ScHfAg (space group Cmcm) by r²SCAN -> L* 78, a* 3, CIELAB b* -1, CIE 1976 a,b chroma 4
tetragonal P2 Rh2 Y1 (space group P4/nmm) by r²SCAN -> L* 74, a* 1, CIELAB b* 3, CIE 1976 a,b chroma 3
hexagonal Ga3 Hf3 Ir1 Ni2 (space group P$\bar{6}$2m) by r²SCAN -> L* 76, a* -2, CIELAB b* -3, CIE 1976 a,b chroma 4
cubic Ca1 La3 P4 (space group Pm$\bar{3}$m) by r²SCAN+rVV10 -> L* 57, a* 0.00, CIELAB b* -2, CIE 1976 a,b chroma 2
trigonal Ga2 La1 Pt2 Zn1 (space group P$\bar{3}$m1) by r²SCAN -> L* 76, a* 4, CIELAB b* 7, CIE 1976 a,b chroma 8
rhombohedral Au1 Ga4 Pd3 (space group R3) by r²SCAN -> L* 83, a* -1, CIELAB b* 4, CIE 1976 a,b chroma 4
orthorhombic Al4 Ta1 Zn1 (space group Pmmm) by r²SCAN -> L* 84, a* -3, CIELAB b* 0.00, CIE 1976 a,b chroma 3
Sc4Pt3Al16 (space group P4/mmm) by r²SCAN -> L* 80, a* -1, CIELAB b* 1, CIE 1976 a,b chroma 2
hexagonal Au1 Bi1 La1 (space group P6$_{3}$/mmc) by r²SCAN+rVV10 -> L* 77, a* 1, CIELAB b* 3, CIE 1976 a,b chroma 3
rhombohedral Rh3 Zn4 (space group R$\bar{3}$) by r²SCAN -> L* 80, a* 0.00, CIELAB b* 4, CIE 1976 a,b chroma 4
orthorhombic C1 Ge1 Sc4 Si1 (space group Cmcm) by r²SCAN -> L* 75, a* -2, CIELAB b* 6, CIE 1976 a,b chroma 6
tetragonal Au6 Ca1 Mg1 (space group P4/mmm) by r²SCAN -> L* 91, a* -3, CIELAB b* 19, CIE 1976 a,b chroma 19
monoclinic Al4 Ir1 Pd1 (space group C2/m) by r²SCAN -> L* 75, a* -1, CIELAB b* 1, CIE 1976 a,b chroma 1
trigonal C1 Ta1 W1 (space group P3m1) by r²SCAN -> L* 77, a* 1, CIELAB b* 4, CIE 1976 a,b chroma 4
orthorhombic Ga1 Pt2 Sc6 (space group Immm) by r²SCAN -> L* 78, a* 0.00, CIELAB b* 6, CIE 1976 a,b chroma 6
orthorhombic Rh1 Zn1 Zr2 (space group Amm2) by r²SCAN -> L* 79, a* 1, CIELAB b* 7, CIE 1976 a,b chroma 7
tetragonal In4 Sr1 (space group I4/mmm) by r²SCAN -> L* 82, a* 0.00, CIELAB b* -6, CIE 1976 a,b chroma 6
hexagonal Co3 Ge2 (space group P$\bar{6}$m2) by r²SCAN -> L* 76, a* 0.00, CIELAB b* 3, CIE 1976 a,b chroma 3
orthorhombic Sb2 Sr1 (space group Cmm2) by r²SCAN+rVV10 -> L* 75, a* -1, CIELAB b* 3, CIE 1976 a,b chroma 3
orthorhombic Ag2 Ba1 Si1 Te4 (space group I222) by r²SCAN+rVV10 -> L* 64, a* -1, CIELAB b* -4, CIE 1976 a,b chroma 4
tetragonal ordered CaIn$_{0.75}$Al$_{0.25}$ (space group P4/mmm) by r²SCAN -> L* 80, a* 10, CIELAB b* -2, CIE 1976 a,b chroma 10
tetragonal Al2 Nb1 Sc1 (space group P4/mmm) by r²SCAN -> L* 75, a* 4, CIELAB b* 2, CIE 1976 a,b chroma 4
Cr2NiIr (space group P4/mmm) by r²SCAN -> L* 84, a* -5, CIELAB b* -1, CIE 1976 a,b chroma 6
orthorhombic Ag1 P2 Pd5 (space group Immm) by r²SCAN -> L* 78, a* 1, CIELAB b* 9, CIE 1976 a,b chroma 10